First-principles data

optB88-vdW//r2SCAN+rVV10 predicts that the reaction Ru(tmm)(CO)3 → C7H5O3Ru* + H* (by C-H scission; Ru(tmm)(CO)3 = tricarbonyl(trimethylenemethane)ruthenium) on bare W(110) (1.13 nm² cell) (remark: r2SCAN+rVV10 missed its lab check on barriers; the adsorbed molecule has a nearly broken bond) has an activation barrier (from the adsorbed state) of 0.35 eV. r2SCAN-D4//ωB97X-D3(BJ) gives the reactant complex of the gas-phase reaction Si(CH3)3(NHSi(CH3)3) + Si(OH)2(OSiH3)2 → Si(CH3)3(OSi(OH)(OSiH3)2) + Si(CH3)3(NH2) (singlet; second reactant: a molecular model of a geminal silanol; surface modeled: silica) (remark: not checked against measurements) an enthalpy at 298 K relative to the separated reactants of -43.6 kJ/mol. r2SCAN on r2SCAN+rVV10 geometries predicts that a Si atom (bonded to 4 Cl) of intact adsorbed SiCl4 on (0001) face of ruthenium with 25% of its hcp hollows filled by oxygen in a 2×2 superstructure (θ = 0.99 nm⁻²) (remark: at best metastable, as a reacted form is lower) has a Bader charge of Si (ground state) of 2.88 e, a Bader charge of Si (with the core hole, counting its charge) of 2.02 e and an adsorbate's gain of Bader electrons with the core hole (which overstates the charge transfer) of 0.77. HSE06 on r2SCAN geometries predicts that an O atom (bonded to 1 In and 2 Ga; 2.80 Å from the defect) at an O vacancy (charge 0; the missing O was bonded to 1 In and 2 Ga; nearest metals Ga at 1.5 Å, Ga at 1.5 Å, In at 2.3 Å, Ga at 2.7 Å and Ga at 3.5 Å) in amorphous oxide with a metal composition of In:Ga:Zn = 2:3:1 (remark: such values missed their lab check; a learned potential made the glass) has a quadrupole coupling C_Q of ¹⁷O of 4.94 MHz. r2SCAN with HSE06 band edges predicts that Li replacing Al in CuAu-ordered AlAs2Ga (space group P-4m2) (ordered structure, atoms exchanged with the bulk elements) (remark: not checked against measurements) has a formation energy with Fermi level in mid gap of 1.18 eV and a most stable charge with Fermi level in mid gap of -2 e. harmonic transition-state theory on RPBE//rev-vdW-DF2 predicts that the surface reaction Hf(NH3)Cl2_ads → Hf(NH2)Cl2_ads + H_ads on HfN(100), Hf/N termination (remark: the program warned about an electronic state; the barrier may be too low, as DFT didn't follow the whole path) has a log10 of the forward rate constant in s⁻¹ (200 °C) of 6.4, a log10 of the forward rate constant in s⁻¹ (300 °C) of 7.4, a log10 of the forward rate constant in s⁻¹ (400 °C) of 8.1 and a log10 of the backward rate constant in s⁻¹ (300 °C, per site at unit coverages) of 0.1. rev-vdW-DF2//r2SCAN+rVV10 predicts that the reaction BH2* → BH* + H* (decomposition of an adsorbed fragment; the group's H moves to a surface C atom that is two bonds from its site) at two neighbouring top atoms (C-BH2 and bare C) on otherwise H-covered 4H-SiC(000-1) (0.98 nm² cell) (remark: r2SCAN+rVV10 missed its lab check on barriers) has an activation barrier of 1.01 eV and a reverse barrier of 1.02 eV. LAK on r2SCAN geometries predicts that an O atom (bonded to 1 In, 1 Ga and 2 Zn; 3.93 Å from the defect) at interstitial H (charge -1; as H on metal; nearest metals Ga at 1.7 Å, Zn at 1.7 Å, Ga at 2.5 Å, Zn at 2.7 Å and Ga at 3.0 Å) in amorphous oxide with a metal composition of In:Ga:Zn = 1:2:1 (remark: such values missed their lab check; a learned potential made the glass; usually not the lowest form at this charge; includes a lasting rearrangement of the glass) has a quadrupole coupling C_Q of ¹⁷O of 2.90 MHz. rev-vdW-DF2//r2SCAN+rVV10 predicts that the reaction [C4H7O]* + MoF6 → F* + [C4H7O]MoF5* at a full inhibitor layer of butanal (bound by butanal → C4H7O* + ½ H2; 5.6 per nm²) on clean TiN (100) facet (1.78 nm² supercell) (remark: not checked against measurements; its electronic state is in doubt; other bonds change too) has a reaction energy (from the separated reactants to the adsorbed products) of -1.79 eV. HSE06 ΔSCF on r2SCAN+rVV10 geometries predicts that a surface O atom (bonded to H and Al, and to Al of the adsorbate; donating 2 H bonds to O; 0.2 Å above the adsorbate-free surface's top heavy atom) beside the adsorbed product of the step O-H* + O-AlMe(OiPr)* → (O)2Al(OiPr)* + CH4 (earlier: AlMe2(OiPr) monomer binds at O-H and loses Me as CH4) on hydroxyl-terminated α-Al2O3(0001) at a bridging OH coverage of 15.3 nm⁻² (θ = 0.73 nm⁻²) (remark: its lab check passed, but had no case like this; the product may have lower forms) has a core-level O 1s binding energy (from the vacuum level of the adsorbate-free surface, calibrated to one measured line) of 536.26 eV and a core-level O 1s binding-energy shift (relative to the substrate's own line) of 2.11 eV. PBE0-D3(BJ)/SMD//B3LYP-D4 with no outer waters predicts that the aqueous equilibrium [MoO3(H3SiO4)]⁻ + H4SiO4 ⇌ [MoO2(H3SiO4)2(OH)]⁻ (ligand, in any protonation state: silicate) (remark: not checked against measurements, and ωB97M-V/SMD's mean absolute error on binding constants is 8.1 log units) has a log10 of the equilibrium constant at 25 °C of -6.7. r2SCAN+rVV10//rev-vdW-DF2 predicts that adsorbed CH3N(C)CH2CNCH3 on Co(0001) (remark: the same calculation in rev-vdW-DF2 missed its lab check) has a formation energy (against CH4(g), NH3(g) and H2(g)) of 5.83 eV. rev-vdW-DF2 predicts that the reaction CH3CH* → CH2CH* + H* on Al-terminated θ-CuAl2(001) (remark: not checked against measurements) has a reaction energy (each species adsorbed separately) of 0.22 eV. r²SCAN predicts that a Ga atom (bonded to 4 O; 3.01 Å from the defect) at interstitial H (charge -1; as H on metal; nearest metals Ga at 1.5 Å, Ga at 3.0 Å, In at 3.0 Å, Ga at 3.1 Å and Ga at 3.2 Å) in indium gallium oxide (amorphous, 3 In per 1 Ga) (remark: such values missed their lab check; a learned potential made the glass; usually not the lowest form at this charge) has a quadrupole coupling C_Q of ⁷¹Ga of 22.8 MHz and a field-gradient asymmetry η of 0.54. transition-state theory on ωB97M-V//r2SCAN+rVV10 gives HfCl4 adsorbed on a full inhibitor layer of ethanol (bound by EtOH + OH* → C2H5O* + H2O; 5.9 per nm²) on amorphous HfO2 with 6.7 OH/nm² (1.19 nm² supercell) (remark: not checked against measurements; one patch of a glass that a learned potential made; with estimated vibrations) a Arrhenius activation energy of molecular desorption (250 °C) of 0.52 eV, a log10 of the rate constant of molecular desorption in s⁻¹ (150 °C) of 10.2, a log10 of the rate constant of molecular desorption in s⁻¹ (250 °C) of 11.4 and a log10 of the rate constant of molecular desorption in s⁻¹ (350 °C) of 12.2. LAK on r2SCAN geometries predicts that a Zn atom (bonded to 4 O; 2.56 Å from the defect) at interstitial H (charge +1; as a hydroxyl; nearest metals Ga at 2.5 Å, Zn at 2.6 Å, Zn at 2.6 Å, Zn at 2.7 Å and Zn at 2.7 Å) in amorphous In-Ga-Zn oxide (In:Ga:Zn = 1:3:2) (remark: such values missed their lab check; a learned potential made the glass; the sign means little, as η is near 1) has a quadrupole coupling C_Q of ⁶⁷Zn of 25.2 MHz. transition-state theory on PBE0-D3(BJ)//ωB97M-V predicts that the gas-phase reaction Sr(OiPr)2 → SrH(OiPr) + Me2CO (remark: not checked against measurements; the saddle lies below the separated products) has a log10 of the high-pressure rate constant in s⁻¹ (200 °C) of -3.9, a log10 of the high-pressure rate constant in s⁻¹ (300 °C) of 0.2 and a log10 of the high-pressure rate constant in s⁻¹ (400 °C) of 3.1. HSE predicts that Ti on Zr's site in monoclinic ZrO2 (space group P21/c) (charge +2, spin 1, about C1 symmetry, nucleus: Zr with 7 O at 2.02 to 2.33 Å, 2.33 Å from the atom with the most spin) (remark: not checked against measurements; a lower, rearranged state exists) has a quadrupole coupling eQVzz/h of ⁹¹Zr of 30.4 MHz and a field-gradient asymmetry η of 0.21. HSE06 on r2SCAN geometries gives an amorphous oxide with a metal composition of In:Ga:Zn = 2:1:1 (defects: none) (remark: such values missed their lab check; a learned potential made the glass) a mean size of the quadrupole coupling C_Q of ¹⁷O (mean over 7 quenched samples) of 3.72 MHz, a mean size of the quadrupole coupling C_Q of ¹⁷O (lowest of 7 quenched samples) of 3.48 MHz, a mean size of the quadrupole coupling C_Q of ¹⁷O (highest of 7 quenched samples) of 3.96 MHz, a scatter (1σ) of the mean size of the quadrupole coupling C_Q of ¹⁷O (over 7 quenched samples) of 0.19 MHz, a mean size of the quadrupole coupling C_Q of ⁶⁷Zn (mean over 7 quenched samples) of 23.3 MHz and a mean size of the quadrupole coupling C_Q of ⁶⁷Zn (lowest of 7 quenched samples) of 20.7 MHz. HSE06 on r2SCAN+rVV10 geometries predicts that α-PbO2-type TiO2 with 2 Bi for Ti and 1 O vacancy in 8 formula units (lowest arrangement found, stress-free) (remark: the same calculation in r2SCAN+rVV10 missed its lab check; the α-PbO2-type cell is probably only metastable; the α-PbO2-type cell is partly reconstructed; these methods wrongly put other TiO2 phases below rutile; the α-PbO2-type cell's phonons weren't tested) has an energy relative to the rutile phase of -88.4 meV per formula unit. DFT-LDA gives polar orthorhombic (Pca21) HfO2 with Al on 3.12% of the cation sites and Nb on 3.12% of the cation sites (fully relaxed at zero stress, one Hf30AlNbO64 special quasirandom structure, uniform switching path that exchanges the polar and spacer layers) (remark: the same calculation in r2SCAN+rVV10 missed its lab check; real films switch at far lower fields) an intrinsic coercive field from the path's steepest slope (forward) of 17.4 MV/cm and an intrinsic coercive field from the path's steepest slope (backward) of 17.7 MV/cm. transition-state theory on ωB97M-V//r2SCAN+rVV10 gives the reaction Mo(NtBu)2(NMe2)* + H2 → MoH(NtBu)2* + HNMe2 on amorphous Si3N4 with 4.3 NH2 and 4.3 NH per nm², carrying the product of N-H* + Mo(NtBu)2(NMe2)2 → N-Mo(NtBu)2(NMe2)* + HNMe2 (2.33 nm² cell, gas at 10 Pa) (remark: not checked against measurements; its edge-sharing tetrahedra may be unusually reactive; one patch of a glass that a learned potential made; the reference surface relaxed to a lower form; the slab has a lower form) a log10 of the reverse rate constant in s⁻¹ (250 °C) of 1.6 and a log10 of the reaction probability per collision (250 °C) of -16.8. HSE06 (relaxed in HSE06) gives O interstitial in amorphous In-Ga-O (In:Ga = 2:1) (site relaxing to a peroxide at q = 0, d(O–In) = 2.14, 2.15 Å on the first O and 2.27, 2.28, 2.63 Å on the second) (remark: a learned potential made the glass; not checked against measurements, and a related check on crystals missed; one site in one model; includes a lasting rearrangement of the glass; a lower form of another sort isn't counted) a transition level below conduction band (0/-1) of -0.19 eV and a transition level above valence band (0/-1) of 2.53 eV. a collision-limit estimate on PBE0-D3(BJ) gives the gas-phase reaction GeCl3(OtBu) → GeCl2(OtBu) + Cl (remark: not checked against measurements) a log10 of an upper bound on the high-pressure rate constant in s⁻¹ (200 °C) of -23.5, a log10 of an upper bound on the high-pressure rate constant in s⁻¹ (300 °C) of -16.4 and a log10 of an upper bound on the high-pressure rate constant in s⁻¹ (400 °C) of -11.4. transition-state theory on r2SCAN+rVV10 gives the reaction Et2S → C4H9S* + H* (by C-H scission; Et2S = diethyl sulfide) on bare (110) face of molybdenum (1.12 nm² slab cell, gas phase at 10 Pa) (remark: this method missed its lab check on sticking probabilities) a Arrhenius activation energy of the reaction from the adsorbed state (250 °C) of 0.47 eV, a log10 of the prefactor of the reaction from the adsorbed state in s⁻¹ (250 °C) of 12.9, a log10 of the rate constant of the reaction from the adsorbed state in s⁻¹ (250 °C) of 8.3, a log10 of the reverse rate constant in s⁻¹ (250 °C) of 2.7 and a log10 of the reaction probability per collision (250 °C) of 0.0. HSE06 ΔSCF predicts that a Si atom (bonded to 1 H at 1.57 Å and 3 Si at 2.39 to 2.44 Å; bonded to the added H; 1.5 Å into the Si from the interface) at interstitial H (charge -1; 0.7 Å into the Si from the interface) in a stack of Si4O5N2/Si(001) (remark: atoms' shifts narrowly missed their lab check; one small model of the interface; the frozen core made Si's shifts 12% too large in test molecules) has a core-level Si 2p binding-energy shift (relative to the same atom without the defect) of -0.48 eV. ωB97M-V//ωB97X-D3(BJ) predicts that the fragmentation of gaseous CoF(NH2)⁺ to Co(NH2)⁺ and a neutral F atom (remark: not checked against measurements; a ground state's spin is unsure) has a dissociation energy at 0 K of 3.37 eV. HSE06 ΔSCF on r2SCAN geometries predicts that an In atom (with a share of the trapped electrons; neighbours O at 2.16, 2.17, 2.19, 2.20 and 2.61 Å; nearest metal In at 2.96 Å; 3.96 Å from the defect) at an O vacancy holding one H (charge -1; as H on metal; the missing O was bonded to 1 In, 1 Ga and 2 Zn; nearest metals Zn at 1.9 Å, Zn at 1.9 Å, In at 2.5 Å, Ga at 2.9 Å and In at 3.4 Å) in amorphous oxide with a metal composition of In:Ga:Zn = 1:1:2 (remark: not checked against measurements; a learned potential made the glass; it may ionize in a larger cell; metals trap two of the electrons, and in HSE06 such forms are almost never as stable as charge +1; includes a lasting rearrangement of the glass; without the cell's charged background, about 0.2 eV higher per unit of positive charge) has a core-level In 3d binding-energy shift (relative to its element's mean in the defect-free film) of 0.00 eV. DD-r2SCAN gives Cl replacing O in cubic yttrium sesquioxide (most stable configuration of each charge state) (remark: not checked against measurements) a lowest principal value of the elastic dipole (positive if it expands the crystal) (charge +1, Fermi level at the valence band top) of 5.1 eV, a middle principal value of the elastic dipole (positive if it expands the crystal) (charge +1, Fermi level at the valence band top) of 10.3 eV and a highest principal value of the elastic dipole (positive if it expands the crystal) (charge +1, Fermi level at the valence band top) of 18.6 eV. ωB97M-V/SMD//B3LYP-D4 with 12 explicit outer waters gives the formation of [MoO2(C2H4NO2)(OH)(H2O)] and H2O from [MoO2(OH)2(H2O)] and C2H5NO2 in aqueous solution (ligand, in any protonation state: glycinate) (remark: not checked against measurements, and ωB97M-V/SMD's mean absolute error on binding constants is 1.8 log units) a log10 of the equilibrium constant at 25 °C of 2.2 and a standard Gibbs energy of reaction at 25 °C of -12.5 kJ/mol. LAK on r2SCAN geometries predicts that an O atom (bonded to 2 In and 1 Ga; 2.93 Å from the defect) at an O vacancy holding two H (charge 0; as two H on metals; the missing O was bonded to 1 In and 2 Ga; nearest metals Ga at 1.9 Å, Ga at 2.0 Å, In at 2.2 Å, In at 3.5 Å and Ga at 3.7 Å) in indium gallium oxide (amorphous, 1 In per 1 Ga) (remark: such values missed their lab check; a learned potential made the glass) has a quadrupole coupling C_Q of ¹⁷O of 4.90 MHz. GGA-PBEsol predicts that perovskite CaTiO3 with 5 Sn for Ti in 8 formula units (one quasi-random cell, stress-free, space group P1, pseudocubic axes a ≤ b ≤ c) (remark: not checked against measurements; includes local shifts around the defects) has a mean polar displacement of Ti along a of 0.066 Å, a mean polar displacement of Ti along b of 0.000 Å, a mean polar displacement of Ti along c of 0.068 Å and an ionic polarization from formal charges of 5.4 μC/cm².